We ran r²SCAN on shcherbinaite (vanadium(V) oxide) ((100) biaxial strain, ε∥ = +3%, ε⊥ = 0) and found that its lowest optical phonon at the zone centre (negative if imaginary) is 71.62 cm⁻¹, its mean electronic relative permittivity is 4.816 and its long-wavelength refractive index (mean over directions) is 2.195. As measured, unstrained V2O5 (Pmmn) has an electronic permittivity of 4 and a refractive index of 2.42.

We ran PBEsol on cubic KNa2Sb [Fm-3m] and found that its formation energy is -0.4 eV/atom.

We ran HSEsol+SOC on orthorhombic vanadium digermanide [Fddd] and found that its calculated band gap is 0.0 eV.

We ran PBEsol on KInO2 [P-3m1] and found that its formation energy is -1.6 eV/atom.